DFT results

| Formula | Symmetry | Case | Method | Result |
|---|---|---|---|---|
| HgBeTe2 | I-42d | temperature: 600, carriers: electrons, doping: 19 | r2SCAN | share of polar phonons in the pure crystal's scattering of electrons at 600 K 91 %; rate at which polar phonons scatter electrons in the pure crystal at 600 K 139.1 per ps; conductivity with 10¹⁹ electrons per cm³ at 600 K by AMSET 46 S/cm; electrons' deformation potential 3.3 eV; electronic permittivity, as AMSET was given it 9.5; static permittivity, as AMSET was given it 15.1 |
| Al8CoY2 | P4/mmm | wavelength: 633, thickness: 10 | r2SCAN | least plasma energy over polarisations 2.73 eV; ratio of the second-greatest to the greatest of the three principal plasma energies 1; reflectance at 633 nm 55 %; plasmonic quality −ε1/ε2 at 633 nm 0.00; lightness L* 79; redness a* -1 |
| Ca2Ni3O8 | C2/m | - | r2SCAN+U | magnetic moment 0.00 μB/atom |
| beta-As2Te3 | R-3m | - | r2SCAN's bands fitted to HSE06's (with spin-orbit coupling) | band gap of the bands used, in HSE06 with spin-orbit coupling 0.41 eV |
| Zr4N5 | C2/m | - | r2SCAN | bulk modulus 217 GPa |
| W4Hf9As | P6_3/mmc | - | r2SCAN | bulk modulus 151 GPa |
| GaMgAgSe3 | I-42d | - | r2SCAN, of the electrons alone, at long wavelengths | birefringence 0.080; refractive index 2.484 |
| GaAgGe2Se6 | Cc | - | r2SCAN | formation energy -0.40 eV/atom |